Formula & Symmetry & Case & Method & Remark & Result \\
\hline
CaIn2Si2 & C2/m & - & PET-MAD-S 1.6 (machine-learned potential) & - & highest zone-centre vibration of the computed cell 305.2 cm⁻¹ \\
Ga2Al2Te5Se & Cm & - & rVV10 & - & volume 29 Å³/atom \\
Al5Zn & P-6m2 & - & DFT-r2SCAN & - & phonon-limited resistivity at 300 K 4 μΩ cm \\
GaAlB2N4 & R3m & - & DFT-HSE06 & - & computed smallest direct gap 5.037 eV \\
CrMoPt8 & P4/m & - & WC & - & net moment 0.2 μB/atom \\
Ti6NbMo2Ni3 & Cmmm & - & r2SCAN+rVV10 & - & volume 15 Å³/atom \\
Cu8Ge & I4/mmm & - & vdW-DF-cx & - & volume 12 Å³/atom \\
LaAuZnAl2 & I-4m2 & - & DFT-HSE06 & - & density of states within about 0.2 eV of the Fermi level 0.328 states/eV per atom; shear modulus (Hill average) 47.08 GPa; Young's modulus (Hill average) 119.3 GPa; elastic constant C11 154.3 GPa; elastic constant C12 33.53 GPa; elastic constant C13 63.35 GPa \\
Ti2S3 & C2/m & - & PBEsol+DMFT & - & computed band gap 0.0 eV \\
SiGeS2Se2 & P1 & - & DFT-r2SCAN & - & computed band gap 2.2 eV \\
Ti2SSe3 & P-1 & - & r2SCAN+rVV10 & without LO-TO splitting & top optical phonon 354 cm-1 \\
TiPt2S3Se3 & P3m1 & (0001)-plane biaxial strain: -3% & r2SCAN+D3(BJ) & - & computed band gap 0.0 eV \\
MgZnGeSe2S2 & C2 & - & DFT-PBEsol & - & mean electron mass 0.21 m_e \\
Na2AgSn & F-43m & - & PET-OMAD-S (machine-learned potential) & - & longitudinal speed of sound in a polycrystal 3.312 km/s; transverse speed of sound in a polycrystal 1.745 km/s; elastic Debye temperature 208.8 K \\
wurtsalt ZnZrN2 & P3m1 & P = 5 GPa & DFT-HSE06 & - & computed band gap 3.2 eV \\
Pt2CuAl & Pmmm & - & PET-MAD-S 1.6 (machine-learned potential) & - & lowest optical phonon at the zone centre (negative if imaginary) 91.25 cm⁻¹ \\